Computed values

ZrSiO4 [I41/amd], Be on Si's site by r²SCAN with HSE06 band edges (remark: a charge may not be stable; the host's gap may be too narrow; the carriers probably lie mostly on the host's atoms) → transition level above valence band (+1/0) 0.91 eV, transition level below conduction band (+1/0) 5.54 eV
4H-SiC [P63mc], Mg on Si's site next to vanadium (V, which isn't a vacancy) on Si's site, in its lowest form at each charge by DD-r²SCAN (remark: its two charges lie on unlike sites or axes; not checked against measurements) → transition level above valence band (-1/-2) 2.17 eV, pressure coefficient of the transition level's height above the valence band (-1/-2) 15 meV/GPa, pressure coefficient of the transition level's depth below the conduction band (-1/-2) -12 meV/GPa
B1 MgO, silver incorporated on the magnesium sublattice, net spin moment: 1 μB for charge 0, 0 μB for charge -1 by DD-r²SCAN → transition level above valence band (0/-1) 3.64 eV, transition level below conduction band (0/-1) 4.98 eV
HfZrO4 [P-1], interstitial Cr, an ordered alloy by DD-RSH-CAM (remark: a lower state may be missing; less sure for a partly filled d or f shell; this method missed its lab check) → transition level above valence band (+4/+3) 0.76 eV, transition level below conduction band (+4/+3) 5.77 eV, transition level above valence band (+3/+2) 2.74 eV, transition level below conduction band (+3/+2) 3.79 eV, transition level above valence band (+2/+1) 4.80 eV, transition level below conduction band (+2/+1) 1.72 eV
sphalerite-type CdTe, rhenium incorporated on the cadmium sublattice by r²SCAN+rVV10 with HSE06 band edges + a polaron self-interaction correction (remark: spin-orbit coupling matters here, and is left out; less sure for a partly filled d or f shell) → transition level above valence band (+1/0) 1.25 eV, transition level below conduction band (+1/0) 0.32 eV
triclinic ordered GeSe₀.₂₅S₀.₇₅ [P1̄], sodium incorporated on the germanium sublattice, chemically ordered alloy, 2i site, 3 S neighbors, mean bond length 2.44 Å by r²SCAN+rVV10 with HSE06 band edges + a hydrogenic model with r²SCAN's band mass (remark: this method missed its lab check) → transition level above valence band (0/-1) 0.04 eV, transition level below conduction band (0/-1) 1.57 eV
wurtzite AlN [P6₃mc], antimony incorporated on the nitrogen sublattice, net spin moment: 3 μB for charge +3, 2 μB for charge +2 by HISS (remark: the spin is unsure; this method missed its lab check) → transition level above valence band (+3/+2) 1.21 eV, transition level below conduction band (+3/+2) 5.41 eV
Al7BN8 [Cm], interstitial Au, an ordered alloy by r²SCAN with HSE06 band edges (remark: a lower state may be missing; spin-orbit coupling matters here, and is left out; less sure for a partly filled d or f shell; a charge may not be stable; the host's gap may be too narrow) → transition level above valence band (+2/+1) 0.24 eV, transition level below conduction band (+2/+1) 4.84 eV, transition level above valence band (-1/-2) 4.59 eV, transition level below conduction band (-1/-2) 0.50 eV